1. B on C's site with added H near the interface of SiO2 on 4H-SiC(11-20), 2.2 Å into the 4H-SiC from interface 1: HSE06 (remark: one site in one model; a metastable level; the passivant doesn't stay bonded at the defect; includes a wider rearrangement of the stack; its depth differs with its charge; this method missed its lab check) +2/+1 CTL referenced to the 4H-SiC VBM 0.34 eV